non-crystalline InGaZnO4, O vacancy (charge +1; the missing O was bonded to 1 Ga and 3 Zn; nearest metals Zn at 1.8 Å, Zn at 1.9 Å, Zn at 2.6 Å, Ga at 3.0 Å and In at 3.4 Å) by DFT-r2SCAN (remark: not checked against measurements; a learned potential made the glass; this form is never the stable one in HSE06) → square root of the second central moment of the full EPR spectrum due to In, Ga and H hyperfine interactions 11.5 mT, overall ESR hyperfine broadening from In, Ga and H nuclei (standard deviation σ, single dominant nucleus excluded) 9.4 mT, spin PR (fraction of the ~170-atom supercell) 0.048